| Formula | Space group | System | Method | Result |
|---|---|---|---|---|
| BaFe4Sb2O12 | I4/m | 121Sb Mössbauer spectrum | r²SCAN | isomer shift against InSb (Sb) 7.80 mm/s; quadrupole coupling (Sb) -2.04 mm/s; field gradient Vzz (Sb) 4.65 ×10²¹ V/m²; field gradient's asymmetry (Sb) 0.26 |
| MoIr2Pt | Ama2 | - | r²SCAN | wavelength (dip in reflectance) 660 nm; reflectance (dip in reflectance) 60 % |
| EuAg2Te2 | P-3m1 | - | HSE | computed band gap 1.38 eV |
| SrRuVO6 | P3 | - | r²SCAN | elastic constant (C11) 214 GPa; elastic constant (C12) 104 GPa; elastic constant (C13) 61.8 GPa; elastic constant (C33) 110 GPa; elastic constant (C44) 40.7 GPa; elastic constant (C14) -3.7 GPa |